Compound  Symmetry  Case  Functional  Remark  Surface energy σ [J m⁻²]
TiPdZn2  F-43m, No. 216  (110) surface plane, 6.5 Å thick  optB88-vdW  doubtful: it includes the strain energy of another functional's geometry  1.59
Ta2Nb2CN  P3m1, No. 156  (11-20) surface plane, 6.2 Å thick  HISS  doubtful: it includes the strain energy of another functional's geometry  3.49
AuInSb  F-43m, No. 216  (110) surface plane, 9.4 Å thick  WC  -  0.58
Ta2W4Mo  Cm  (010) surface, 9.0 Å film  r2SCAN  -  3.26
Ga3BN2P2  P3m1, No. 156  (11-20) surface plane, 6.7 Å thick  r2SCAN+SOC  doubtful: it includes the strain energy of another functional's geometry  0.51
Y3Sc2  R-3m, No. 166  (11-20) surface plane, 3.4 Å thick  HSE06  doubtful: it includes the strain energy of another functional's geometry  1.23
Fe3Pt  P63/mmc, No. 194  (10-10) surface plane, 11.2 Å thick  r2SCAN  -  2.05
V11Ir  Immm, No. 71  (001) surface plane, 6.2 Å thick  r2SCAN+SOC  doubtful: it includes the strain energy of another functional's geometry  3.03
Ba2GeO2S2  P21/m, No. 11  (010) surface plane, 15.3 Å thick  PBEsol  -  0.47
Mn3Ru2CoAs3  Amm2, No. 38  (010) surface plane, 22.0 Å thick  MACE-MPA-0 (machine-learned potential)  -  1.29
CuAl2-type iron digermanide  -  (100) surface plane, 8.7 Å thick  HSE06  doubtful: it includes the strain energy of another functional's geometry  1.32
Cu3Au-type Mn3Sb  -  (111) surface plane, 8.7 Å thick  LDA+SOC  doubtful: it includes the strain energy of another functional's geometry  0.72
HfPtPd2  I4/mmm, No. 139  (100) surface plane, 4.0 Å thick  r2SCAN  -  2.06
ZrIr2Zn  Fm-3m, No. 225  (110) surface plane, 4.4 Å thick  rev-vdW-DF2  doubtful: it includes the strain energy of another functional's geometry  2.05
CoCu5Sn6  R-3  (11-20) surface, 7.0 Å film  HSE06  doubtful: it includes the strain energy of another functional's geometry  0.99
WCo2Ni  I-4m2, No. 119  (100) surface plane, 3.5 Å thick  PBEsol+SOC  doubtful: it includes the strain energy of another functional's geometry  3.46